We ran HSE06 on SnGeO₄ (No. 119) ((001)-plane biaxial strain: -2.4%, cell clamped out of plane) and found that its computed energy band gap is 3.61 eV.